Within r2SCAN, SrCaPtAg (space group Amm2) is found to have an unscreened intraband plasma energy of 4.09 eV, a minimum unscreened plasma energy over polarizations of 3.25 eV, a lowest volume plasmon energy E_p of 6.36 eV, a plasmonic quality factor −ε_1/ε_2 at 633 nm of 0.20, a solar absorptivity of the opaque material of 49 % and a luminous transmittance T_lum for a 10 nm thin film of 36 %.

Within r2SCAN, EuNi2Si2N (space group I4/mmm) is found to have an unscreened intraband plasma energy of 3.43 eV, a minimum unscreened plasma energy over polarizations of 2.40 eV, a lowest volume plasmon energy E_p of 16.73 eV, a plasmonic quality factor −ε_1/ε_2 at 633 nm of 0.24, a solar absorptivity of the opaque material of 48 % and a luminous transmittance T_lum for a 10 nm thin film of 51 %.

Fe5Ni3 (space group Fmmm) was studied in r2SCAN, where its unscreened intraband plasma energy equals 6.26 eV, its lowest volume plasmon energy E_p equals 12.16 eV, its plasmonic quality factor −ε_1/ε_2 at 633 nm equals 0.23, its solar absorptivity of the opaque material equals 34 %, its luminous transmittance T_lum for a 10 nm thin film equals 20 % and its hyperbolic bandwidth equals 0.00 eV.

Within r2SCAN, La2Cu2GeSi (space group P-6m2) is found to have an unscreened intraband plasma energy of 2.10 eV, a minimum unscreened plasma energy over polarizations of 1.12 eV, a lowest volume plasmon energy E_p of 13.51 eV, a solar absorptivity of the opaque material of 52 %, a luminous transmittance T_lum for a 10 nm thin film of 36 % and a hyperbolic bandwidth of 0.00 eV.

Within r2SCAN, Ta5Ga (space group Cmmm) is found to have an unscreened intraband plasma energy of 4.35 eV, a minimum unscreened plasma energy over polarizations of 3.66 eV, a lowest volume plasmon energy E_p of 21.16 eV, a plasmonic quality factor −ε_1/ε_2 at 633 nm of 0.03, a solar absorptivity of the opaque material of 39 % and a luminous transmittance T_lum for a 10 nm thin film of 20 %.

BaCuBi2 (space group P4/nmm) was studied in r²SCAN+rVV10, where its unscreened intraband plasma energy equals 4.90 eV, its minimum unscreened plasma energy over polarizations equals 1.41 eV, its lowest volume plasmon energy E_p equals 11.60 eV, its solar absorptivity of the opaque material equals 45 %, its luminous transmittance T_lum for a 10 nm thin film equals 57 % and its hyperbolic bandwidth equals 0.65 eV.

Sc2PdCu (space group Fm-3m) was studied in r2SCAN, where its unscreened intraband plasma energy equals 5.83 eV, its lowest volume plasmon energy E_p equals 12.42 eV, its plasmonic quality factor −ε_1/ε_2 at 633 nm equals 0.81, its solar absorptivity of the opaque material equals 38 %, its luminous transmittance T_lum for a 10 nm thin film equals 60 % and its avg. Im ε_inter for λ from 800 to 2500 nm equals 12.

Co3NiN (space group Pm-3m) was studied in r2SCAN, where its unscreened intraband plasma energy equals 3.49 eV, its lowest volume plasmon energy E_p equals 12.86 eV, its plasmonic quality factor −ε_1/ε_2 at 633 nm equals 0.00, its solar absorptivity of the opaque material equals 45 %, its luminous transmittance T_lum for a 10 nm thin film equals 25 % and its avg. Im ε_inter for λ from 800 to 2500 nm equals 33.